Calculated properties

orthorhombic TlVNb4 (No. 38) by optB88-vdW (remark: doubtful: it includes the strain energy of another functional's geometry) -> ΔH_mix relative to V5Tl (Cmmm) and Nb5Tl (Cmmm) 39.19 meV atom⁻¹